At the PET-OMAD-S (machine-learned potential) level, In2Ga2AlP5 (Cm) (remark: without LO-TO splitting) shows a highest optical phonon frequency at Γ of 419 cm-1.

According to DFT-PBEsol, trigonal In2AlPSb2 (P3m1) (remark: without LO-TO splitting) has a highest optical phonon frequency at Γ of 317 cm-1.

At the SevenNet-l3i5 (machine-learned potential) level, orthorhombic AuCuSn2 (Pnnm) (remark: without LO-TO splitting) shows a highest optical phonon frequency at Γ of 170 cm-1.

According to MACE-MPA-0+D3(BJ) (machine-learned potential), orthorhombic WMoS3Te (Pmn21) (remark: without LO-TO splitting) has a highest optical phonon frequency at Γ of 423 cm-1.

At the DFT-PBEsol level, rhombohedral Cu2ZrWO6 (R-3) (remark: without LO-TO splitting) shows a highest optical phonon frequency at Γ of 802 cm-1.

According to EAM (force field), monoclinic Fe4Ni (C2/m) (remark: without LO-TO splitting) has a highest optical phonon frequency at Γ of 370 cm-1.

At the MACE-MPA-0 (machine-learned potential) level, HfTa2C3 (I4/mmm) (remark: without LO-TO splitting) shows a highest optical phonon frequency at Γ of 640 cm-1.

According to SevenNet-l3i5 (machine-learned potential), rhombohedral GaAl4As5 (R3m) (remark: without LO-TO splitting) has a highest optical phonon frequency at Γ of 360 cm-1.

According to MACE-MPA-0 (machine-learned potential), rhombohedral Pb4SnSe4Te (R3m) (remark: without LO-TO splitting) has a highest optical phonon frequency at Γ of 160 cm-1.

According to PET-OMAD-S (machine-learned potential), HfZr (R-3m) (remark: without LO-TO splitting) has a highest optical phonon frequency at Γ of 121 cm-1.

According to DFT-PBEsol, monoclinic BaAsBr (Cc) (remark: without LO-TO splitting) has a highest optical phonon frequency at Γ of 123 cm-1.

At the PET-OMat-S (machine-learned potential) level, orthorhombic W3GeSi5 (Fmm2) (remark: without LO-TO splitting) shows a highest optical phonon frequency at Γ of 415 cm-1.

At the PET-MAD-S 1.6 (machine-learned potential) level, tetragonal In5P2As2Sb (I-4m2) (remark: without LO-TO splitting) shows a highest optical phonon frequency at Γ of 308 cm-1.

At the SevenNet-l3i5 (machine-learned potential) level, orthorhombic Ru2CoCu (Pmmm) (remark: without LO-TO splitting) shows a highest optical phonon frequency at Γ of 246 cm-1.

According to DFT-PBEsol, orthorhombic TiMoP2 (Imm2) (remark: without LO-TO splitting) has a highest optical phonon frequency at Γ of 423 cm-1.

At the MACE-MPA-0 (machine-learned potential) level, hexagonal GaVC2 (P63mc) (remark: without LO-TO splitting) shows a highest optical phonon frequency at Γ of 651 cm-1.

According to DFT (LDA), Bi2Sb2SeTe5 (Pm) (remark: without LO-TO splitting) has a highest optical phonon frequency at Γ of 162 cm-1.

According to DFT-PBEsol, monoclinic Al4SiO8 (C2/m) (remark: without LO-TO splitting) has a highest optical phonon frequency at Γ of 923 cm-1.

According to EAM (force field), trigonal CoPtCu (P3m1) (remark: without LO-TO splitting) has a highest optical phonon frequency at Γ of 262 cm-1.

According to PET-OMat-S (machine-learned potential), orthorhombic FeNiB (Ima2) (remark: without LO-TO splitting) has a highest optical phonon frequency at Γ of 504 cm-1.

According to PET-OMAD-S (machine-learned potential), trigonal Al2AsSb (P3m1) (remark: without LO-TO splitting) has a highest optical phonon frequency at Γ of 344 cm-1.

According to DFT-PBE, tetragonal AgCuIn4 (I422) (remark: without LO-TO splitting) has a highest optical phonon frequency at Γ of 159 cm-1.

According to MACE-MPA-0 (machine-learned potential), hexagonal TiSiC2 (P63mc) (remark: without LO-TO splitting) has a highest optical phonon frequency at Γ of 625 cm-1.

At the DFT-PBE level, monoclinic Pb6SeS5 (C2/m) (remark: without LO-TO splitting) shows a highest optical phonon frequency at Γ of 213 cm-1.